When Y4C3 (I-43d, cubic) is calculated with G₀W₀@r2SCAN (with r2SCAN's spin-orbit coupling added), the calculated least direct gap by G0W0 with spin-orbit coupling is 1.06 eV and the calculated excess of the least direct gap over the band gap by G0W0 with spin-orbit coupling is 0.00 eV. When bismuth tantalate (C2/c, monoclinic) is calculated with r2SCAN+rVV10, the density is 9.17 g/cm³, the energy above competing phases is 9 meV/atom and the cohesive energy is 6.18 eV/atom. In the lab, BiTaO4 (phase not stated) shows a density of 9.149 g/cm³ (from XRD lattice parameters). When Ca3SbO (Pm-3m, cubic) is calculated with r2SCAN, the magnetic moment is 0.0 μB per atom. We ran r2SCAN with the coupling to phonons on Ti2InN (P63/mmc) and found that its Sommerfeld coefficient γ in r2SCAN is 7.31 mJ/(mol K²).